Computed values

Compound, Space group, Theory, Result
La2IrAg, Pnma, r²SCAN, absorption of a small sphere in water (400 to 700 nm) 16 μm²/μm³; absorption of a small sphere in water (700 to 1350 nm) 7.0 μm²/μm³
rhombohedral Rb4Ce3MnS8, R-3m, r²SCAN+rVV10, volume 27.8 Å³ per atom
triclinic InSnICl2, P1, HSE, theoretical least direct gap 2.85 eV; theoretical band gap with spin-orbit coupling 2.46 eV; theoretical least direct gap with spin-orbit coupling 2.60 eV
orthorhombic Mg2IrZn, Cmcm, r²SCAN, states at the Fermi level per eV per atom of its element (Ir 5d) 0.26; states at the Fermi level per eV per atom of its element (Zn 3d) 0.006